First-principles data

1. tuite (Ca3P2O8): r2SCAN (remark: doubtful) direction-averaged hole mass mh (harmonic mean) 2.061 m_0
2. AlB2-type ZrB2 (P6/mmm): PBEsol electronic density of states near the Fermi level (within about 0.4 eV) 0.102 states/eV per atom
3. ordered InSe0.125S0.875 (Cm): PBEsol mean bond length at the S site for 3-fold coordination 2.554 Å, mean bond length at the Se site for 3-fold coordination 2.664 Å
4. TiSiC2 (11-20) (P3m1), 9.7 Å film: PBEsol conduction band minimum below the vacuum level 3.4 eV
5. cadmium sulfide (I-4m2), Cl_S, under -0.5% of biaxial strain in the (001) plane, 1 in 16: PBE+D3 (remark: doubtful: it includes the strain energy of another functional's geometry) substitutional energy 0.5 eV
6. Na4CaCS (P-6m2), neutral C_S, 28-atom cell, from the pure elements: PET-MAD-S 1.6 (machine-learned potential) energy of formation 8.4 eV
7. MgSn2O3 (P21/m), neutral V_Mg, 24-atom cell: PBE+D3(BJ) average outward displacement of the defect's nearest neighbors 0.193 Å, maximum host-atom displacement 0.740 Å
8. lithium arsenide (P6/mmm), neutral V_Li (2-fold site), 32-atom cell: PBE (remark: doubtful: the moment doesn't fit the electron count, so bands are partly filled on this k-mesh) computed largest spacing between adjacent energy levels near the Fermi level 0.925 eV, computed E_gap (HOMO-LUMO) 0.000 eV